At the DFT-HSE06 level, oxygen vacancy (V_O) in a-Ga2O3 (Fermi level at the conduction band minimum, against ½O2) (remark: a learned potential made the glass; not checked against measurements) shows a standard deviation over samples of the lowest formation energy plus long-range migration barrier (charge +2) of 0.30 eV.

According to optB88-vdW//rev-vdW-DF2, CO-precovered Rh(111) (6.0 CO per nm²) with adsorbed CH2C (1.01 nm² cell) (remark: the same calculation in rev-vdW-DF2 missed its lab check on clean surfaces) has a formation energy (against CH4(g) and H2(g)) of 1.61 eV and a change in adsorption energy from the clean surface (positive if weaker) of -0.03 eV.